BeZn3Te4 (P-43m, No. 215)
functional: PBEsol
remark: without LO-TO splitting
maximum zone-center phonon frequency (no LO-TO splitting): 429 1/cm

HfVGa (Imma, No. 74)
functional: PET-MAD-S 1.6 (machine-learned potential)
Voigt–Reuss–Hill shear modulus: 62.14 GPa
Hill Young's modulus EH: 158.6 GPa
Poisson's ratio (Voigt–Reuss–Hill average): 0.277
aggregate compressional wave velocity VP: 4.487 km/s
transverse sound velocity vt of the polycrystalline aggregate: 2.494 km/s
θD from the mean sound velocity: 324.3 K

KRb2TeF (P4/mmm, No. 123)
functional: PBEsol
remark: without LO-TO splitting
maximum zone-center phonon frequency (no LO-TO splitting): 200 1/cm

rock-salt GaP
functional: r2SCAN
density ρ: 4.998 g cm⁻³
mean nearest-neighbour (NN) spacing: 2.558 Å
unit-cell edge length a: 5.115 Å
minimum nearest-neighbour distance for Ga: 2.558 Å
lab value: GaP (F-43m): density = 4.133 g/cm³ (single crystal)

Ca4N2ClI (P-6m2, No. 187), -3% uniaxial strain along [11-20]
functional: GLLB-SC
computed E_gap: 4.15 eV

Li3Ag2AuF6 (C2/m, No. 12)
functional: r2SCAN
density ρ: 6.364 g cm⁻³
mean nearest-neighbour (NN) spacing: 1.996 Å
unit-cell edge length a: 5.136 Å
cell length b: 8.909 Å
c: 6.464 Å
angle β between the conventional lattice vectors a and c: 105.0 deg

Ge4TeSe7 (P3m1, No. 156)
functional: r2SCAN
remark: doubtful
density of states within about 0.4 eV of the Fermi energy: 0.293 states/eV per atom

Rb2AgIrCl6 (I4/m, No. 87)
functional: r2SCAN
remark: without LO-TO splitting
maximum zone-center phonon frequency (no LO-TO splitting): 328 1/cm